[PBEsol ΔSCF on r2SCAN+rVV10 geometries] α-cristobalite SiO2(101) with 4.9 single silanols per nm², C atom (in C8H8O2Ru; bonded to O and Ru; one of 2 alike) of the adsorbed product of the step Ru(chd)(CO)3 → Ru(chd)(CO)2* + CO (chd = 1,3-cyclohexadiene), coverage 0.61 per nm² (remark: not checked against measurements; the product may have lower forms): core-level C 1s binding-energy shift (relative to C bonded to O and Ru in gaseous Ru(chd)(CO)3) = -1.01 eV
[PBEsol ΔSCF on r2SCAN+rVV10 geometries] bare W(110), C atom (bonded to 3 H and C) of intact adsorbed MeCHO, coverage 0.88 per nm² (remark: not checked against measurements): core-level C 1s binding-energy shift (relative to C bonded to 3 H and C in gaseous MeCHO, after adding the adsorbate-free surface's work function) = -1.81 eV
[PBEsol ΔSCF on r2SCAN+rVV10 geometries] aminated m-HfO2(001) surface with bridging NH2 and bridging OH coverages of 3.8 and 3.8 nm⁻², respectively, C atom (bonded to H and 2 C; one of 5 alike) of intact adsorbed aniline, coverage 0.95 per nm² (remark: not checked against measurements; the surface is metastable, as it has a lower form): core-level C 1s binding-energy shift (relative to C bonded to H and 2 C in gaseous aniline, 1.39 and 1.40 Å from its heavy neighbours) = -0.50 eV
[PBEsol ΔSCF on r2SCAN+rVV10 geometries] adsorbate-free Mo(110), C atom (in C2H6N; bonded to 3 H and N; one of 2 alike) of the adsorbed product of the step Hf(NMe2)4 → Hf(NMe2)3* + NMe2*, coverage 0.89 per nm² (remark: not checked against measurements; the product may have lower forms): chemical shift of the carbon 1s binding energy relative to C with 3 H and one N as neighbours in TDMAH vapour, with the surface's pre-adsorption work function added = -0.87 eV
[r2SCAN ΔSCF on r2SCAN+rVV10 geometries] adsorbate-free Ru(0001), C atom (bonded to H and 2 C, and to Ru of the surface; one of 5 alike) of intact adsorbed benzaldehyde, coverage 0.99 per nm² (remark: not checked against measurements): core-level C 1s binding-energy shift (relative to C bonded to H and 2 C in gaseous benzaldehyde, 1.39 and 1.39 Å from its heavy neighbours, after adding the adsorbate-free surface's work function) = -1.42 eV, initial-state part of the C 1s shift (relative to C bonded to H and 2 C in gaseous benzaldehyde, 1.39 and 1.39 Å from its heavy neighbours, after adding the adsorbate-free surface's work function) = 1.26 eV, final-state (screening) part of the C 1s shift (relative to C bonded to H and 2 C in gaseous benzaldehyde, 1.39 and 1.39 Å from its heavy neighbours, after adding the adsorbate-free surface's work function) = -2.68 eV
[r2SCAN ΔSCF on r2SCAN+rVV10 geometries] Ir(111)-(2×2) with 0.25 ML of O in fcc sites, C atom (bonded to 3 H and C; one of 2 alike) of intact adsorbed acetone, coverage 0.98 per nm² (remark: not checked against measurements): core-level C 1s binding-energy shift (relative to C bonded to 3 H and C in gaseous acetone, after adding the adsorbate-free surface's work function) = -0.67 eV, initial-state part of the C 1s shift (relative to C bonded to 3 H and C in gaseous acetone, after adding the adsorbate-free surface's work function) = 1.53 eV, final-state (screening) part of the C 1s shift (relative to C bonded to 3 H and C in gaseous acetone, after adding the adsorbate-free surface's work function) = -2.20 eV
[r2SCAN ΔSCF on r2SCAN+rVV10 geometries] clean α-Al2O3(0001) slab, C atom (bonded to H and 2 C, and to Al of the surface) of intact adsorbed benzene, coverage 0.73 per nm² (remark: not checked against measurements): core-level C 1s binding-energy shift (relative to C bonded to H and 2 C in gaseous C6H6) = 0.25 eV, initial-state part of the C 1s shift (relative to C bonded to H and 2 C in gaseous C6H6) = 1.12 eV, final-state (screening) part of the C 1s shift (relative to C bonded to H and 2 C in gaseous C6H6) = -0.87 eV
[HSE06 ΔSCF on r2SCAN+rVV10 geometries] amorphous Si3N4 bearing 4.3 NH2 groups and 4.3 NH groups per square nanometer, C atom (bonded to 3 H and N; one of 2 alike) of intact adsorbed HNMe2, coverage 0.86 per nm² (remark: not checked against measurements; one small patch, and a learned potential made the glass; the surface is metastable, as it has a lower form): core-level C 1s binding-energy shift (relative to C bonded to 3 H and N in gaseous HNMe2) = -1.33 eV
[RPBE ΔSCF on r2SCAN+rVV10 geometries] bare, unpassivated (110) RuAl, C atom (bonded to 2 O and C, and to Ru of the surface) of intact adsorbed acetic acid, coverage 1.00 per nm² (remark: not checked against measurements): C 1s XPS chemical shift vs. C bonded to 2 O and C in AcOH vapor with the adsorbate-free substrate's work function added = -3.58 eV
[r2SCAN ΔSCF on r2SCAN+rVV10 geometries] Si(100)-(2×1), with one NH2 and one H on each dimer, and every NH2 on the same side of the row, C atom (in C9H24HfN3; bonded to 3 H and C; one of 3 alike) of the adsorbed product of the step N-H* + Hf(NEtMe)4 → N-Hf(NEtMe)3* + HNEtMe, coverage 0.85 per nm² (remark: not checked against measurements; the product may have lower forms): C 1s core-level shift vs. C bound to 3 H and another C in gas-phase TEMAH = -1.00 eV, initial-state part of the C 1s shift (relative to C bonded to 3 H and C in gaseous Hf(NEtMe)4) = 0.07 eV, final-state (screening) part of the C 1s shift (relative to C bonded to 3 H and C in gaseous Hf(NEtMe)4) = -1.07 eV
[RPBE ΔSCF on r2SCAN+rVV10 geometries] adsorbate-free Rh(111), C atom (in C2H5S; bonded to 2 H, C and S) of reacted EtSH (split into C2H5S (on Rh) and H (on Rh)), coverage 1.01 per nm² (remark: not checked against measurements; other products may be lower): core-level C 1s binding-energy shift (relative to C bonded to 2 H, C and S in gaseous EtSH, after adding the adsorbate-free surface's work function) = -1.60 eV